crystal	space group	system	theory	remark	ΔHf [eV/atom]
TaMoW2CN3	P3m1, No. 156	-	PBEsol	doubtful: it includes the strain energy of another functional's geometry	-0.6
ordered InAl0.5Ga0.5O3	Cm, No. 8	-	MACE-MPA-0 (machine-learned potential)	-	-2.0
thallium lead iodide	Cmcm, No. 63	-	TPSS	doubtful: it includes the strain energy of another functional's geometry	-0.7
Ba3FeTa2O9	C2/m	-	PBE+U	-	-3.2
PbGeAs2	P3m1	-	PBE	doubtful: it includes the strain energy of another functional's geometry	0.1
ordered TiS1.5Se0.5	P-3m1, No. 164	-	LDA	doubtful: it includes the strain energy of another functional's geometry	-1.6
Cd3SeTe2	P3m1	-	LDA	doubtful: it includes the strain energy of another functional's geometry	-0.4
Ni2ZnPb intermetallic	Fm-3m, No. 225	-	PET-OMat-S (machine-learned potential)	-	0.1
Ru2CoPdSi8 (ruthenium cobalt palladium silicide)	P4mm, No. 99	-	MACE-MPA-0 (machine-learned potential)	-	-0.3
VMn2Hf	Fm-3m	-	MACE-MPA-0 (machine-learned potential)	-	-0.2
FePt2Ni intermetallic	P4/mmm, No. 123	-	PBE	-	-0.2
Ag3Zn3Sn2 intermetallic	Pmm2, No. 25	-	PET-OMAD-S (machine-learned potential)	doubtful: it relaxed to a cell whose proportions differ from the given one's by over 8%	0.0
GaAl4PAs4	R3m	-	PBEsol	doubtful: it includes the strain energy of another functional's geometry	-0.4
Zn7S6Se	Imm2, No. 44	-	LAK	doubtful: it includes the strain energy of another functional's geometry	-1.1
NiSnH3 (nickel tin hydride)	Cmcm, No. 63	-	PET-OMat-S (machine-learned potential)	doubtful: it includes the strain energy of another functional's geometry	0.1
ordered Hf0.4Zr0.2Ti0.4O2	R3m, No. 160	-	PBEsol	-	-3.3
NbVGa6 intermetallic	C2/m, No. 12	-	PBEsol	-	-0.3
FeMo2	P-3m1	P-3m1 order with 42% unlike pairs	MS2	-	0.1
BaNi2GeAs	C2/m, No. 12	56% unlike-species pairs, C2/m ordering	LAK	doubtful: it includes the strain energy of another functional's geometry	-0.5
LaLuNb2O8 (lanthanum lutetium niobium oxide)	C2, No. 5	-	PBEsol	doubtful: it includes the strain energy of another functional's geometry	-3.2
ZrSiC2	P3m1, No. 156	-	PET-MAD-S 1.6 (machine-learned potential)	-	-0.2
CaAl2HfO6 (calcium aluminum hafnium oxide)	Imm2, No. 44	-	SevenNet-l3i5 (machine-learned potential)	-	-3.1
ordered Ga0.5Al0.5	Pm-3m, No. 221	-	SevenNet-0 (machine-learned potential)	-	0.1
CuAl3 intermetallic	Pm-3m, No. 221	-	r²SCAN+D4	-	0.0
HfNiPb5 intermetallic	P4/mmm, No. 123	-	PBEsol	-	0.2
Y3Sc4N7	R-3m	R-3m order with 29% unlike pairs	r²SCAN	-	-2.0
ordered In0.4Ga0.6As0.6P0.4	R3m, No. 160	-	LDA	-	-0.3
Nb2Ti2CN3	Cmmm	-	PBEsol	-	-1.4
Fe7Pt8Ni intermetallic	Cmmm, No. 65	-	PBE	doubtful: it includes the strain energy of another functional's geometry	-0.2
CoVSi2	Pmmm	-	PBEsol	-	-0.4
defect stannite zinc thiogallate	-	-	rev-vdW-DF2	-	-0.8
ZrWC (zirconium tungsten carbide)	P3m1, No. 156	-	PBEsol	-	-0.4